Formula, Symmetry, System, Theory, Volume in the local-density approximation [Å3/atom], E_form calculated within the LDA [eV/atom], Highest LDA on-site magnetic moment [μB]
BaGdThAs3 (barium gadolinium thorium arsenide), P3m1, compare: mixture, LDA, 27.90, -1.364, 6.91